First-principles data

[ωB97M-V with measured sublimation enthalpies] the reaction CoCp(CO)2(g) + 5/2 HCHO(g) → Co(s) + 5/2 C2H2(g) + 9/2 CO(g) + 5/2 H2(g) (remark: this method missed its lab check): reaction enthalpy at 298 K = 4.69 eV